r2SCAN predicts that germanium-doped α-Ga2O3, R-3c, with Ge substituting for 1.56% of the Ga atoms (6.5×10²⁰ /cm³) (periodically doped with neutral impurities, r2SCAN cell parameters from before doping, excluding SOC) (remark: not checked against measurements) has an ε_F − ε_c for the undoped host with a jellium background at matched electron concentration of 0.885 eV.

LAK on r2SCAN geometries gives hexagonal InN (P63mc) with Sn substituting for 6.25% of the In atoms (2.0×10²¹ cm⁻³) (periodically doped with neutral impurities, r2SCAN cell parameters from before doping, excluding SOC) (remark: not checked against measurements) a height of the Fermi level above the conduction band bottom for rigid-band doping of the pure crystal to the same free-electron density of 2.016 eV and a rigid-band DOS at E_F of the host at the same n-type carrier concentration of 2.9e+21 per eV per cm³.